First-principles data

1. gaseous GaMe(nPr), name: methyl(propyl)gallium: binary-encounter-Bethe (BEB) theory on G0W0 levels//ωB97X-D3(BJ) (remark: not checked against measurements) total electron-impact ionization cross section at 8 eV 0.184 Å², total electron-impact ionization cross section at 10 eV 0.610 Å², total electron-impact ionization cross section at 12 eV 1.19 Å², total electron-impact ionization cross section at 15 eV 2.92 Å², total electron-impact ionization cross section at 20 eV 6.55 Å², total electron-impact ionization cross section at 30 eV 11.5 Å²
2. a-InZnO (In:Zn = 2:1), Zn atom (bonded to 4 O; 2.46 Å from the defect) at interstitial H (charge +1; as a hydroxyl; nearest metals Zn at 2.4 Å, Zn at 2.5 Å, Zn at 2.5 Å, In at 2.8 Å and Zn at 2.9 Å): DFT-r2SCAN (remark: such values missed their lab check; a learned potential made the glass; the sign means little, as η is near 1) quadrupole coupling C_Q of ⁶⁷Zn -13.8 MHz, field-gradient asymmetry η 1
3. a-Hf₂Si₂O₅N₂, reaction Si-N + H2 → Si-H + H-N of one molecule with one Si-N bond, at one 1.71 Å bond picked for a low transition state, with the attacked Si bonded to 2 O and 2 N, and the leaving N to 1 Si and 3 Hf at angles of 84°, 123° and 134° to the bond: rev-vdW-DF2 on r2SCAN+rVV10 geometries (remark: barely checked against measurements; a learned potential made the glass; other bonds change too; probably about 0.2 eV too low, to judge by coupled cluster on molecules; the search is unsure in glasses with a metal; the attacked bond doesn't fully break; a higher saddle may lie on the way) transition-state energy (relative to the free gas and the empty glass) 1.40 eV, activation barrier (from the molecule's lowest state beside the bond) 1.26 eV
4. aqueous WO₂(OH)-OWO₂OH + HF + H₃O⁺ reaction (W–O cleavage, WO₃ cluster model), 3 further explicit waters, etchant at 1 mol/L, its parts already together, a path on which the metal first binds the new group: r2SCAN-D4/SMD//B3LYP-D4 (remark: this method missed its lab check; rough, as its top isn't a saddle; the metal has fewer neighbors than in many solids, so may react far more easily than its film; the metal may hold too few waters; ωB97M-V's barriers on metals are below measured ones; forms with a further bridge, which can be much lower, were left out) log10 of the Eyring rate per bond in s⁻¹ (25 °C, 1 mol/L of preassociated etchant) 3.9
5. abstraction reaction BBr₃ + GeH₃ → BBr₂ + GeH₃Br in the gas phase: transition-state theory with Eckart tunneling on ωB97M-V//ωB97X-D3(BJ) log10 of the rate constant in cm³ molecule⁻¹ s⁻¹ (100 °C, high-pressure limit) -24.2, log10 of the rate constant in cm³ molecule⁻¹ s⁻¹ (200 °C, high-pressure limit) -22.0, log10 of the rate constant in cm³ molecule⁻¹ s⁻¹ (300 °C, high-pressure limit) -20.5, log10 of the rate constant in cm³ molecule⁻¹ s⁻¹ (400 °C, high-pressure limit) -19.4
6. an O vacancy with added S near the interface of amorphous HfO2 on amorphous InGaZnO4, 5.7 Å into the amorphous HfO2 from interface 1: TASK (remark: one site in one model; one charge is only metastable; the defect moves or rebonds away from this site; includes a wider rearrangement of the stack; its depth differs with its charge; the same calculation in HSE06 missed its lab check) transition level above valence band of amorphous InGaZnO4 (+2/+1) 2.99 eV
7. o-HfO₂ [Pca2₁], strontium–strontium complex (Sr_Hf–Sr_Hf), in its lowest form at each charge: DFT-HSE06 (remark: the supercell may bias an open shell's anisotropy; not checked against measurements) slope of the formation energy with tensile biaxial strain in the (001) plane (charge -1, Fermi level at the valence band top) -458 meV/%, slope of the formation energy with tensile strain under uniaxial stress along [100] (charge -1, Fermi level at the valence band top) -103 meV/%
8. the reaction IrCl(CO)3* → IrCl(CO)2* + CO* on Al/Ir-terminated IrAl(110) precovered with 15.6 Ir per nm², 1.02 nm² cell: harmonic transition-state theory on rev-vdW-DF2 (remark: this method missed its lab check on clean surfaces' barriers; it may split as it lands; the barrier may be far too high, as the path may not begin at the reactant's lowest pose; may be too fast, as any rise to the separated fragments isn't counted) log10 of the forward rate constant in s⁻¹ (200 °C) 6.4, log10 of the forward rate constant in s⁻¹ (300 °C) 7.6, log10 of the forward rate constant in s⁻¹ (400 °C) 8.4
9. As vacancy near the interface of Al₀.₂₅Ga₀.₇₅As strained in-plane to the GaAs(001) lattice, 7.8 Å into the Al0.25Ga0.75As from interface 2, at a site bonded to 1 Al + 3 Ga: DFT-HSE06 (remark: one site in one model; a metastable level; this method missed its lab check) vertical level above valence band of GaAs (charge +1 to 0) 1.12 eV, relaxation energy after the vertical transition (charge +1 to 0) 0.45 eV, vertical level above valence band of GaAs (charge 0 to +1) 0.23 eV, relaxation energy after the vertical transition (charge 0 to +1) 0.44 eV, mass-weighted displacement ΔQ between the charge states (+1/0) 8.0 amu^½ Å
10. amorphous In-Ga-Zn-O (In:Ga:Zn = 2:3:1), O atom (bonded to 2 In and 1 Ga; 3.83 Å from the defect) at interstitial H (charge +1; as a hydroxyl; nearest metals Ga at 2.4 Å, Ga at 2.5 Å, Ga at 3.2 Å, Ga at 3.2 Å and In at 3.5 Å): LAK on r2SCAN geometries (remark: such values missed their lab check; a learned potential made the glass; includes a lasting rearrangement of the glass) quadrupole coupling C_Q of ¹⁷O 4.17 MHz
11. amorphous In-Ga-Zn-O (In:Ga:Zn = 1:4:1), Ga atom (bonded to 5 O at 1.85 to 1.97 Å), defect-free, quenched sample 4: HSE06 on r2SCAN geometries (remark: such values missed their lab check; a learned potential made the glass) quadrupole coupling C_Q of ⁷¹Ga 13.8 MHz
12. 3C-SiC (F-43m) with Mg on 1.56% of the C sites (7.6×10²⁰ cm⁻³), periodic array of neutral dopants, at the undoped r2SCAN lattice, site symmetry 3m: DFT-r2SCAN (remark: not checked against measurements; another form is close in energy, and other methods may prefer it) mean nearest-neighbor distance of Mg 2.270 Å, shortest nearest-neighbor distance of Mg 2.103 Å, longest nearest-neighbor distance of Mg 2.776 Å, displacement of Mg from the lattice site 1.37 Å, mean nearest-neighbor distance of the replaced atom in the undoped host 1.887 Å, mean linear lattice strain if the cell were freed 0.290 %
13. C₆H₆/Pt(111) adsorption system: rev-vdW-DF2 zero-point energy change on adsorption 0.01 eV, net Bader charge on the adsorbate 0.17 e, work function change on adsorption (one adsorbate per 1.29 nm²) -1.15 eV, highest harmonic wavenumber of the adsorbate 3065 cm-1
14. the reaction Rh(acac)(cod)* → Rh(cyclo[CH2CH2CHCHCH2CHCHCH])(acac)* + H* on Rh(211) precovered with 5.6 Al per nm², 1.78 nm² cell, acac: acetylacetonate, cod: 1,5-cyclooctadiene: harmonic transition-state theory on RPBE//rev-vdW-DF2 (remark: it may split as it lands; may be too fast, as any rise to the separated fragments isn't counted) log10 of the forward rate constant in s⁻¹ (200 °C) -5.2, log10 of the forward rate constant in s⁻¹ (300 °C) -2.2, log10 of the forward rate constant in s⁻¹ (400 °C) 0.0
15. a regular Al-O bond near the interface of amorphous Al2O3 on amorphous Si3N4, 1.1 Å into the amorphous Al2O3 from interface 1, total charge 0, reaction: Al-O + H2 → Al-H + H-O: DFT-HSE06 (remark: one path at one site in one model; not checked against measurements) forward barrier 1.46 eV, reverse barrier 0.50 eV, reaction energy (final less initial state) 0.96 eV
16. monoclinic ZrO2 [P21/c], Nb on Zr's site next to a vacancy of O, charge -1, spin 1, on the O site with 4 Zr at a mean 2.21 Å, about C1 symmetry, nucleus: O with 3 Zr at 2.17 to 2.19 Å and 1 Nb at 2.24 Å, 2.24 Å from the atom with the most spin: r2SCAN on HSE06 geometries quadrupole coupling eQVzz/h of ¹⁷O 0.61 MHz, net spin on the atom (in its Voronoi cell) 0.066 electrons
17. gaseous B(OH)2, name: dihydroxoboron: binary-encounter-Bethe (BEB) theory on G0W0 levels//ωB97X-D3(BJ) (remark: not checked against measurements) electron energy at the peak of the ionization cross section 88 eV
18. first transition state in the aqueous cleavage of the Si-O bond of Si(OH)2-O in the ring Si(OH)2O(SiH2O)4 (a cluster model of SiO2) by H2F3⁻, 3 further explicit waters, etchant at 1 mol/L, associative path; at this point: Si-F forms and H transfer: ωB97M-V/SMD//B3LYP-D4 Si-O Wiberg bond order (bond to the leaving group) 0.66, intrinsic atomic orbital charge on the central Si 1.90 e, intrinsic atomic orbital charge on the leaving O -1.02 e, Si-F Wiberg bond order (forming bond) 0.18
19. a-InGaO (In:Ga = 2:1), O atom (bonded to 2 In and 2 Ga; 4.00 Å from the defect) at interstitial H (charge -1; as H on metal; nearest metals Ga at 1.5 Å, In at 2.5 Å, Ga at 2.6 Å, Ga at 3.1 Å and In at 3.4 Å): DFT-r2SCAN (remark: such values missed their lab check; a learned potential made the glass; usually not the lowest form at this charge; includes a lasting rearrangement of the glass) quadrupole coupling C_Q of ¹⁷O 3.41 MHz, field-gradient asymmetry η 0.46
20. N dangling bond (backed by two Si) with S in place of the N near the interface of nitrided SiO2 on Si0.75Ge0.25(110) strained to Si, 0.2 Å into the Si0.75Ge0.25 from interface 2: DFT-r2SCAN (remark: one site in one model; the defect moves or rebonds away from this site; not checked against measurements) passivation reaction energy (negative if exothermic) exchanging atoms with orthorhombic S8 and N2 molecules (Fermi level at mid-gap of Si0.75Ge0.25) 0.24 eV
21. c-BN, substitutional nickel impurity at the boron site, net spin 2 μB at charge +1 and 3 μB at charge 0: r2SCAN + one-dimensional multiphonon theory with HSE06 coupling (remark: such values missed their lab check badly, and real capture can be far faster) direct multiphonon capture cross-section at 300 K (hole capture at charge 0) 8e-15 cm²
22. 4H-polytype SiC(0001) with every topmost Si atom bearing one OH, ordered monolayer of the silanetriol C11H26O4Si (O-H* + R-Si(OH)3 → O-Si(OH)2R* + H2O, R = 11-hydroxyundecyl), 4.88 molecules per nm², 2 per cell: rev-vdW-DF2 (remark: this kind of calculation missed its lab check; on the hexagonally stacked one of this polytype's two terraces; the silanes aren't cross-linked) monolayer thickness (from the uncoated surface's top atom to the molecules', not counting H) 16.0 Å
23. a-GaZnO (Ga:Zn = 5:1), O atom (bonded to 3 Ga; 2.96 Å from the defect) at an O vacancy (charge +2; the missing O was bonded to 3 Ga and 1 Zn; nearest metals Ga at 1.9 Å, Ga at 2.3 Å, Zn at 2.5 Å, Ga at 2.8 Å and Ga at 3.0 Å): HSE06 on r2SCAN geometries (remark: such values missed their lab check; a learned potential made the glass; includes a lasting rearrangement of the glass) quadrupole coupling C_Q of ¹⁷O 6.12 MHz
24. the aqueous cleavage of the In-O bond of In(OH)2(H2O)-OSn(OH)3 (a cluster model of an oxide of In, Ga, Zn or Sn, such as IGZO or ITO) by F⁻, 3 further explicit waters, etchant at 1 mol/L, a path on which the metal first binds the new group: PBE0-D3(BJ)/SMD//B3LYP-D4 (remark: this method missed its lab check; includes the metal's uptake of water; the metal may hold too few waters; forms with a further bridge, which can be much lower, were left out) Gibbs energy of the first transition state relative to the separated reactants (In-F forms, 25 °C) -42.6 kJ/mol, Gibbs energy of the intermediate relative to the separated reactants (with the bond whole and a new group other than water on the metal, 25 °C) -80.7 kJ/mol